DFT results

According to PBEsol, neutral interstitial Ta (Taᵢ) in NbTaLa₂O₈ (C2) (24-atom simulation cell) has a calculated widest gap near the Fermi level of 2.590 eV and a calculated gap between filled and empty levels of 0.000 eV.
According to HSE06+D3(BJ), neutral interstitial B (Bᵢ) in Al₃B₅N₅P₃ (Cm) (32-atom simulation cell) has a calculated widest gap near the Fermi level of 1.471 eV, a calculated gap between filled and empty levels of 0.465 eV, a net spin moment of the cell of 1 μB and a largest spin moment on one atom of 0.244 μB.